DFT results

HfSiO4 (space group Cmmm), at 3 GPa
functional: GGA-PBE
m_e*: 0.53 m_0